| formula | space group | case | functional | remark | result |
|---|---|---|---|---|---|
| NbWCr2N2 | P4/nmm | -1.5% biaxial strain in the (100) plane | DFT-PBE | - | c-axis length 14.45 Å; D_calc 10.48 g/cm³; average nearest-neighbor distance 2.048 Å; smallest first-neighbour distance of nitrogen 1.960 Å; longest N bond length in the first coordination shell 2.264 Å; lattice strain perpendicular to the (100) planes 1.188 % |
| tetragonal AgCuAl₂S₄ | I4̄ | - | DFT-PBE | doubtful | c-axis length 10.59 Å |